LDA run on vacancy-ordered double perovskite Cs2PbCl6 finished: heat of formation = -1.58 eV/atom
PET-MAD-S 1.6 (machine-learned potential) run on Ag1 Ga1 Mg2 (space group R3m) finished: heat of formation = -0.09 eV/atom
PET-MAD-S 1.6 (machine-learned potential) run on Al3 As4 Ga1 (space group P2/m) finished: heat of formation = -0.21 eV/atom
SOGGA11 run on ReNbB2 (space group Amm2) finished: heat of formation = -0.42 eV/atom
vdW-DF-cx run on As1 Bi3 Se2 Te4 (space group Cm) finished: heat of formation = -0.25 eV/atom
HSE06 run on Ca1 Se5 Ti2 (space group C2) finished: heat of formation = -1.27 eV/atom
SCAN+rVV10 run on Al1 B2 Ga1 In2 P6 (space group P1) (remark: doubtful: it includes the strain energy of another functional's geometry) finished: heat of formation = -0.27 eV/atom
r2SCAN+rVV10 run on Hf2Bi (space group I4/mmm) (remark: doubtful: it includes the strain energy of another functional's geometry) finished: heat of formation = -0.15 eV/atom
PBEsol run on As4 Ba1 Mg2 Sr3 (space group Cm) finished: heat of formation = -1.06 eV/atom
PET-OMat-S (machine-learned potential) run on Au1 Ti4 Zn1 (space group P4/mmm) finished: heat of formation = -0.28 eV/atom
HSE06 run on FePtNi (space group I4mm) (remark: doubtful: it relaxed to a cell whose proportions differ from the given one's by over 8%) finished: heat of formation = -0.37 eV/atom
HSE06 run on Ge6 Mo1 Si5 (space group P3m1) finished: heat of formation = 0.29 eV/atom
RPA@r2SCAN run on Sr2AlO3H (space group I4mm) finished: heat of formation = -2.72 eV/atom
optB88-vdW run on Hf1 Ru1 Sn1 (space group F-43m) finished: heat of formation = -0.33 eV/atom
GAM run on Ge1 Hf1 Ru2 (space group P4/mmm) finished: heat of formation = -0.73 eV/atom
r2SCAN run on Ge2 S1 Sn2 Te3 (space group R3m) finished: heat of formation = -0.17 eV/atom